First-principles data

compound  system  theory  remark  result
amorphous Si3N4 surface with 4.3 NH2 nm⁻² and 4.3 NH nm⁻²  reaction [C2H4S2]H* + MoCl5 → [C2H4S2]MoCl4* + HCl at a full inhibitor layer of 1,2-ethanedithiol (bound by ethanedithiol + NH2* → C2H5S2* + NH3; 3.4 per nm²), less one molecule per cell,, 10 Pa gas pressure, 1.16 nm² cell  transition-state theory on HSE06-D3(BJ)//r2SCAN+rVV10  not checked against measurements; its edge-sharing tetrahedra may be unusually reactive; one patch of a glass that a learned potential made; the reference layer relaxed to a lower form; the slab has a lower form; with estimated vibrations  log10 of the site-normalised net rate (s⁻¹) at 250 °C, parallel reactions not considered 4.0; log10 of the site-normalised net rate (s⁻¹) at 400 °C, parallel reactions not considered 3.5; log10 of the site-normalised net rate (s⁻¹) at 550 °C, parallel reactions not considered 2.9
c-BN  P atom occupying a B lattice site  r²SCAN  -  number of singly occupied orbitals in the +2 charge state 0.0; number of singly occupied orbitals in the +1 charge state 1; number of singly occupied orbitals in the 0 charge state 0.0; on-site magnetic moment of P in the +1 charge state, integrated over the PAW sphere 0.18 μ_B
dissociative electron attachment to gas-phase SeH(NH2) producing SeH⁻ and NH2  -  PBE0-D3(BJ)//ωB97X-D3(BJ)  not checked against measurements  thermochemical threshold E_th(0 K) 0.24 eV
hydrogen-terminated silicon (110) surface with one H on each topmost atom  recoil ejection of H from the surface, outward normal impulse on an outermost hydrogen atom bound to 1 surface silicon atom, recoil energy 3.803 eV, one trajectory in a 1.25 nm² simulation cell at 0 K  r2SCAN molecular dynamics  -  maximum restoring force on the H atom 2.75 eV/Å; vertical distance risen by H at the point of strongest force 0.62 Å; exit angle relative to the surface normal as the hydrogen breaks free 38 °; kinetic energy of H parallel to the surface at the moment of escape 0.13 eV; slab KE as H clears the surface 0.04 eV; max. displacement in the slab as the H gets clear 0.08 Å
the reaction CH4* → CH3* + H* on Hf/N-terminated HfN(100)  -  optB88-vdW//rev-vdW-DF2  the same calculation in rev-vdW-DF2 missed its lab check; the program warned about an electronic state  forward barrier E_a,fwd, referenced to the adsorbed reactant 1.30 eV
amorphous Ga-Zn oxide (Ga:Zn = 5:1)  O atom (bonded to 2 Ga and 1 Zn; 2.91 Å from the defect) at an O vacancy holding one H (charge -1; as H on metal; the missing O was bonded to 2 Ga and 2 Zn; nearest metals Ga at 1.4 Å, Ga at 1.7 Å, Ga at 2.1 Å, Ga at 3.0 Å and Ga at 3.6 Å)  HSE06 on r2SCAN geometries  such values missed their lab check; a learned potential made the glass; metals trap two of the electrons, and in HSE06 such forms are almost never as stable as charge +1  ¹⁷O QCC (C_Q) 4.27 MHz
a-InGaZnO4 at a low density of 5.53 g/cm³  Ga atom (bonded to 4 O; 3.96 Å from the defect) at an O vacancy (charge +2; the missing O was bonded to 2 In, 1 Ga and 1 Zn; nearest metals Zn at 2.2 Å, In at 2.5 Å, In at 2.6 Å, Ga at 3.0 Å and Ga at 3.3 Å)  LAK on r2SCAN geometries  such values missed their lab check; a learned potential made the glass; includes a lasting rearrangement of the glass  ⁷¹Ga quadrupole coupling C_Q (eQV_zz/h) -17.6 MHz
β-Ga2O3  N in an interstitial position, net magnetization 0 μB (q = +3), 1 μB (q = +2), metastable geometry for q = +3  DD-r2SCAN + one-dimensional multiphonon theory with HSE06 coupling  the same atoms are lower as another defect; from an extrapolated curve; other routes probably dominate; depends on where the coupling is taken; such values missed their lab check badly, and real capture can be far faster  direct multiphonon electron capture cross-section at room temperature, charge state +3 1.3e-20 cm²